Computed values

Q: What does r2SCAN on HSE06 geometries give for the As_Si-Sc_Si complex in 4H-silicon carbide (P6₃mc) (4H polytype, charge +1, spin 1/2, on the hexagonal site of Si and the quasi-cubic site of Si, about Cs symmetry, nucleus: Sc with 5 C at 2.09 to 2.89 Å, part of the defect, 2.16 Å from the atom with the most spin) (remark: transition-metal guests' couplings missed their lab check)?
A: The scandium-45 isotropic hyperfine constant is 68.2 MHz and the anisotropic hyperfine constant b of ⁴⁵Sc (A∥ = a + 2b) is 30.7 MHz.

Q: What does DD-PBE0 on HSE06 geometries give for the B_Al-Sc_Al complex in wurtzite aluminum nitride (charge +1, spin 1/2, about Cs symmetry, nucleus: Sc with 4 N at 2.03 to 2.12 Å, part of the defect, 3.01 Å from the atom with the most spin) (remark: transition-metal guests' couplings missed their lab check)?
A: The scandium-45 isotropic hyperfine constant is -0.61 MHz and the anisotropic hyperfine constant b of ⁴⁵Sc (A∥ = a + 2b) is 0.68 MHz.

Task: estimate the PBEsol on HSE06 geometries result for a Sc_Hf center in ferroelectric orthorhombic hafnia (charge 0, spin 1/2, about C1 symmetry, nucleus: Sc with 7 O at 2.11 to 2.31 Å, part of the defect, 2.16 Å from the atom with the most spin) (remark: transition-metal guests' couplings missed their lab check; a lower, rearranged state exists; the electron may be partly the host's own).
Answer: scandium-45 isotropic hyperfine constant -9.83 MHz and anisotropic hyperfine constant b of ⁴⁵Sc (A∥ = a + 2b) -0.26 MHz

Task: estimate the PBEsol on HSE06 geometries result for the F_O-Sc_Mg complex in rock-salt magnesia (charge +1, spin 1/2, about C2v symmetry, nucleus: Sc with 5 O at 2.12 to 2.20 Å and 1 F at 2.26 Å, part of the defect and with the most spin) (remark: transition-metal guests' couplings missed their lab check; the orbital term is left out, and may be large).
Answer: scandium-45 isotropic hyperfine constant -32.2 MHz and anisotropic hyperfine constant b of ⁴⁵Sc (A∥ = a + 2b) -28.0 MHz